Computed values

crystal; case; method; remark; thermochemical onset at 0 K [eV]
gas-phase ion-pair formation e⁻ + SiMe3(NC4H8) → SiMe3⁻ + NC4H8⁺ (rearranged) + e⁻; ligand: pyrrolidino; PBE0-D3(BJ)//ωB97X-D3(BJ); not checked against measurements; 8.39
gas-phase dissociative ionization e⁻ + HfEt → Hf + C2H5⁺ + 2 e⁻; -; CCSD(T)//ωB97X-D3(BJ); "not checked against measurements; an atom's spin-orbit lowering may be too small"; 10.83
gas-phase ion-pair formation e⁻ + ZnMe2(NH3) → ZnMe(NH3)⁺ + CH3⁻ + e⁻; -; PBE0-D3(BJ)//ωB97X-D3(BJ); not checked against measurements; 8.12
gas-phase ion-pair formation e⁻ + Ru(CO)3(CNMe) → Ru(CO)2(CNMe)⁻ + CO⁺ + e⁻; CNMe: methyl isocyanide; PBE0-D3(BJ)//ωB97X-D3(BJ); not checked against measurements; 14.62
gas-phase dissociative ionization e⁻ + SiEt(OMe) → SiEt + OCH3⁺ (rearranged) + 2 e⁻; -; CCSD(T)//ωB97X-D3(BJ); not checked against measurements; 11.88
e + CH2FI → F + CH2I+ + 2e (dissociative ionization, gas phase); -; PBE0-D3(BJ)//ωB97X-D3(BJ); -; 12.97
gas-phase ion-pair formation e⁻ + GaCl2(dmp) → GaCl2⁻ + dmp⁺ (rearranged) + e⁻; dmp: 3-dimethylaminopropyl; r2SCAN-D4//ωB97X-D3(BJ); not checked against measurements; 6.09
gas-phase dissociative ionization e⁻ + PCl2(NHMe) → PCl(NHMe)⁺ + Cl + 2 e⁻; -; r2SCAN-D4//ωB97X-D3(BJ); not checked against measurements; 10.41
e + CHFI → H + CFI+ + 2e (dissociative ionization, gas phase); -; PBE0-D3(BJ)//ωB97X-D3(BJ); not checked against measurements; 12.62
the gas-phase dissociative ionization e⁻ + GaMe2(NEtMe) → GaMe(NEtMe) + CH3⁺ + 2 e⁻; -; PBE0-D3(BJ)//ωB97X-D3(BJ); not checked against measurements; 13.16
gas-phase electron-impact dissociative ionization AlH2(AsH3) + e⁻ → AsH3⁺ + AlH2 + 2e⁻; -; PBE0-D3(BJ)//ωB97X-D3(BJ); not checked against measurements; 10.22
the gas-phase dissociative ionization e⁻ + IrCp(C4H6) → IrCp + 1,3-C4H6⁺ + 2 e⁻; ligand: butadiene; r2SCAN-D4//ωB97X-D3(BJ); not checked against measurements; 13.32
the gas-phase dissociative ionization e⁻ + SnMe2(NH2) → SnMe(NH2)⁺ + CH3 + 2 e⁻; -; r2SCAN-D4//ωB97X-D3(BJ); not checked against measurements; 9.06
gas-phase dissociative electron attachment e⁻ + Al(iPr)Cl2 → AlCl2 + iPr⁻; -; CCSD(T)//ωB97X-D3(BJ); not checked against measurements; 3.39
the gas-phase ion-pair formation e⁻ + ZrCl(NMe2)2 → ZrCl(NMe2)⁺ + NMe2⁻ + e⁻; -; PBE0-D3(BJ)//ωB97X-D3(BJ); not checked against measurements; 9.69
gas-phase dissociative electron attachment e⁻ + In(allyl)2 → In(allyl)⁻ + allyl; -; ωB97M-V//ωB97X-D3(BJ); not checked against measurements; 0.15